DFT results

At the r²SCAN-L level, trigonal Ti$_3$S$_4$SeTe [P3m1] (remark: doubtful: it includes the strain energy of another functional's geometry) shows a heat of formation of -1.31 eV/atom.
At the PET-OMat-S (machine-learned potential) level, Rh3CuAl4 [Pmmm] (remark: without LO-TO splitting) shows a highest-frequency Γ mode without LO–TO splitting of 335 1/cm.
According to r²SCAN+D3(BJ), C5H10CdN4O4S2 [P212121] (at 2 GPa) has a unit cell dimension a of 8.045 Å, a b lattice parameter of 9.159 Å, a length of lattice vector c of 14.11 Å, a crystallographic density D$_x$ of 2.342 g/cm^3, a mean NN distance of 1.206 Å and a shortest C–neighbor distance in the first coordination shell of 1.085 Å.
At the HSE level, rhombohedral VCoNi$_2$Si$_8$ [R$\bar{3}$m] (at 6 GPa) shows a D(E) averaged from about 0.4 eV below to about 0.4 eV above E$_F$ of 0.253 states/eV per atom.
According to GGA-PBEsol, hexagonal Cr$_2$MoVN$_4$ [P$\bar{6}$m2] (-2.25% biaxial strain in the (0001) plane) has a D(E) averaged from about 0.2 eV below to about 0.2 eV above E$_F$ of 0.479 states/eV per atom, an elastic strain energy of 21.14 meV per atom and an average in-plane normal stress (+ tensile, − compressive) of -18.07 GPa.
At the GGA-PBEsol level, tetragonal WNi$_8$ [I4/mmm] shows a bulk modulus of 249 GPa.
At the r²SCAN level, Ag2In2STe3 [C2] (at 3 GPa) shows an average volume per atom of 29.2 Å^3/atom.
According to GAM, tetragonal Ni$_9$AlSn$_2$ [P4/mmm] has a D(E) averaged from about 0.4 eV below to about 0.4 eV above E$_F$ of 1.041 states/eV per atom.